First-principles data

Cs2GeCl5Br in I4mm by DFT (PBEsol) → mean electron mass 0.56 electron masses
rhombohedral GaNiIrBa in R3m, #160 by GAM → volume 23.5 Å³ per atom
antiferroelectric KCN by r²SCAN+D3(BJ)-ATM → lowest optical phonon at the zone centre (negative if imaginary) 54.96 cm⁻¹, mean electronic relative permittivity 2.043, long-wavelength refractive index (mean over directions) 1.429 [observed: KCN (Fm-3m): refractive index 1.41 (single crystal, at 589 nm, 298 K)]
BaMgAuAg in R3m by MS-PBEl → energy of formation -0.50 eV per atom
La4P3Se in I4/mmm by HSE06 hybrid DFT → density of states within about 0.2 eV of the Fermi level 0.217 states/eV per atom
trigonal CdLiCsO2 in P3m1, #156 by optB86b-vdW → hole mass (harmonic mean over directions) 1.085 m_e
rhombohedral IrKS2 in R-3m, #166 by r²SCAN+D3(BJ)-ATM → mean electron mass 0.41 electron masses
rhombohedral HfAg2Cl6 in R-3, #148 by PET-MAD-S 1.6 (machine-learned potential) (remark: without LO-TO splitting) → top optical phonon 327 cm⁻¹
hexagonal Rh3YB2 in P6/mmm, #191 by WC → calculated band gap 0.00 eV
rhombohedral Hg4CdMg2S7 in R3m, #160 by AM05 → volume 25.0 Å³ per atom
trigonal Sn2TiSr3O9 in P-3m1, #164 by r2SCAN meta-GGA → volume 12.9 Å³ per atom
hexagonal LiNaS2 in P-6m2, #187 by BEEF-vdW → hole mass (harmonic mean over directions) 0.977 m_e, elastic constant C11 57.39 GPa, elastic constant C12 36.47 GPa, elastic constant C13 -5.18 GPa, elastic constant C33 98.85 GPa
hexagonal MoTiSe2Te2 in P-6m2, #187 by rev-vdW-DF2 (remark: without LO-TO splitting) → top optical phonon 320 cm⁻¹
trigonal ZnHgCd2Te4 in P3m1, #156 by HSE06 hybrid DFT → calculated smallest direct gap 1.069 eV
cubic SnSr2 in Fm-3m, #225 by PBEsol+SOC → mean electron mass 0.48 electron masses
rhombohedral NbS2H in R3m, #160 by rev-vdW-DF2 → bulk modulus 57 GPa